DFT results

BaNi₃Zn₂ [No. 191], Ga_Zn defect, 16.7% Ga doping
functional: DFT (r2SCAN)
unit-cell parameter a: 5.435 Å
lattice parameter c: 3.805 Å
average distance from the dopant site to its 6 nearest neighbors: 2.447 Å
relative change in volume per atom: 0.240 %

(1 0 0) Mg₃ZnO₄ surface [No. 44], film thickness 5.2 Å
functional: DFT (r2SCAN)
E_vac − E_CBM: 2.48 eV

V₃Ag₂ [No. 139], Fe_V defect (8-fold site), 1-in-15 replacement
functional: r²SCAN+rVV10
N(E) within ~0.4 eV of E_F: 0.883 states/eV per atom

K₄AsP₃H₄ [No. 1]
functional: PET-MAD-S 1.6 (machine-learned potential)
formation energy from the elements: -0.38 eV/atom

Ta₂Co₂AlSb [No. 122], neutral V_Co defect, relative to the pure elements, supercell of 24 atoms
functional: hybrid DFT (HSE06)
remark: doubtful: it includes the strain energy of another functional's geometry
formation energy: 3.24 eV

Ga₃AlN₄ [No. 160]
functional: DFT-PBEsol
V/N: 11.2 Å^3/atom

SrPt4As6 [C2/c], Si substituting for As (site 2 of 3), 1 in 24
functional: hybrid DFT (HSE06)
remark: doubtful: it includes the strain energy of another functional's geometry
substitutional energy: 0.82 eV

(0 1 0) InAlTe₃ surface [No. 14], film thickness 12.2 Å
functional: DFT (LDA)
theoretical direct gap E_g,dir: 0.844 eV